Computed values

r2SCAN ΔSCF gives an O atom (neighbours In at 2.11 Å (which has 6 O), In at 2.16 Å (6 O), In at 2.17 Å (6 O), In at 2.21 Å (6 O)) in low-density non-crystalline InGaZnO4 (mass density 5.53 g/cm³) (defect-free, quenched sample 6) (remark: not checked against measurements; a learned potential made the glass) an O 1s chemical shift in binding energy, referenced to the average of all O sites in the defect-free film of -0.15 eV.